| Compound | System | Functional | Remark | Result |
|---|---|---|---|---|
| iridium solute at the Σ5 (310)[001] coincidence-site-lattice symmetric tilt boundary in bcc molybdenum | Γ = 1/0.78 atoms/nm² | DFT (r2SCAN) | only its sign was checked against measurements | Δ(2γ_int) per solute atom in the Rice-Wang model, solute at its most stable site on either fracture surface (negative = embrittling) -0.29 eV; solute-induced change in work of separation, with the solute at its most stable site on either fracture surface -0.06 J/m2 |
| Mg at the W Σ3 (111) symmetric tilt GB with [11̄0] tilt axis (bcc) | Γ = 1/0.70 atoms/nm² | DFT (r2SCAN) | only its sign was checked against measurements | Δ(2γ_int) per solute atom in the Rice-Wang model, solute at its most stable site on either fracture surface (negative = embrittling) -1.58 eV; solute-induced change in work of separation, with the solute at its most stable site on either fracture surface -0.36 J/m2 |
| Zr at the Mo/TiN coincidence phase boundary, (110) plane of Mo against the Ti-terminated (111) plane of TiN | areal solute density 1/0.98 nm⁻², commensurate 14:13 surface cells, θ = 0.8°, ε(TiN) = 0.2%, -2.7% | DFT (r2SCAN) | this method missed its lab check; an idealized interface, with no sites tried inside the TiN | solute-induced change in the work of separation per solute atom in the Rice-Wang model, solute on the TiN side after fracture (negative = embrittling) 0.53 eV; segregation-induced change in W_sep per unit area (solute staying on the TiN fracture surface) 0.09 J/m2 |
| Ga at the Σ3 (112)[1-10] symmetric tilt grain boundary in fcc Cu | one solute atom per 0.63 nm² | RPBE | only its sign in r2SCAN was checked against measurements | Δ(2γ_int) per solute atom in the Rice-Wang model, solute at its most stable site on either fracture surface (negative = embrittling) -0.32 eV |
| Pt at the Σ5 (310)[001] symmetric tilt grain boundary in fcc Rh | one solute atom per 0.91 nm² | DFT-PBEsol | only its sign in r2SCAN was checked against measurements | Δ(2γ_int) per solute atom in the Rice-Wang model, solute in the as-cleaved position (negative = embrittling) -0.13 eV |
| Mn substituted for Ni at the Σ3 (111)[11̄0] STGB in cubic fluorite-type NiSi₂ | Γ = 1/0.88 atoms/nm² | DFT-PBEsol | not checked against measurements | Δ(2γ_int) per solute atom in the Rice-Wang model, solute at its most stable site on either fracture surface (negative = embrittling) -1.30 eV |
| Cu at the coincidence interface of Ir(111) with two sheets of graphene | one solute atom per 0.83 nm², matched at 13:16 surface cells, rotated by 13.9°, graphene strained by -0.5% and -0.5% | RPBE+D4 | the same calculation in r2SCAN missed its lab check; an idealized interface, with no sites tried inside the graphene | Rice-Wang change in work of separation per solute atom, solute on the Ir fracture surface (negative if embrittling) -0.05 eV |
| B interstitial at the Al-terminated θ-CuAl₂(001)–N-terminated WC-type TaN(0001) coincidence interphase boundary | areal solute density 1/1.08 nm⁻², commensurate 3:15 surface cells, θ = 15°, ε(TaN) = 0.1%, -3.7% | RPBE | the same calculation in r2SCAN missed its lab check; an idealized interface, with no sites tried inside the TaN; may depend strongly on the coverage; the conductor would break within itself first; the fracture surfaces are metastable | solute-induced change in the work of separation per solute atom in the Rice-Wang model, solute on the CuAl₂ side after fracture (negative = embrittling) -0.19 eV |